First-principles data

Calculations on Mg5Ag4Ga in P4/mmm with r2SCAN meta-GGA yield a real relative permittivity (n² − k²) at 633 nm of -19 and an ε″(633 nm) of 17. With r2SCAN meta-GGA, we obtain for Mg2PdSi in R3m a real relative permittivity (n² − k²) at 633 nm of -0.12 and an ε″(633 nm) of 11.